crystal	space group	system	theory	result
PbZnSeTe	R3m	-	PBEsol	formation energy per atom -0.27 eV/atom
ordered Sc₀.₅Al₀.₅N	R3m, #160	(101̄0) biaxial strain, ε = +1.5%	PBEsol	strain energy 4.995 meV atom⁻¹; average in-plane stress (tensile positive) 4.382 GPa
Li₆ZnS₄	P6₃mc, #186	-	PBEsol	directional harmonic mean hole mass ⟨1/m_h*⟩⁻¹ 0.688 m0; G_VRH 13.56 GPa; Young's modulus (Voigt–Reuss–Hill average) 36.65 GPa; C11 60.42 GPa; C12 44.41 GPa
Sn₃CdMgSe₅	Cm, #8	-	PET-MAD-S 1.6 (machine-learned potential)	frequency of the lowest Γ-point optical mode (negative values denote imaginary frequencies) 26.59 1/cm
LiBe2BO3F2	R32	-	SevenNet-l3i5 (machine-learned potential)	cell volume per atom 10.1 Å3/atom
ordered HgTe₀.₇₅Se₀.₂₅	P4̄3m, #215	uniaxially strained by -0.8% along [110]	Stillinger-Weber (force field)	strain energy 0.281 meV atom⁻¹; uniaxial stress (tension positive) -0.329 GPa
YScN₂	P4/mmm, #123	[001]–[110] shear strain: +5.4%	MACE-MPA-0 (machine-learned potential)	strain energy 17.94 meV atom⁻¹; τ_shear 7.963 GPa
Ge2SbGaTe5	P3m1	-0.8% biaxial strain in the (0001) plane	rev-vdW-DF2	cell volume per atom 28.2 Å3/atom